rhombohedral UO2H2 (R-3m, no. 166) by DFT (r2SCAN) (remark: doubtful) → hole mass (harmonic mean over directions) 0.774 m_e
tetragonal AuK3Cs2O2Te (P-4m2, no. 115), on the lattice of K3Rb2AuO2Te by DFT-LDA (remark: doubtful) → hole mass (harmonic mean over directions) 1.176 m_e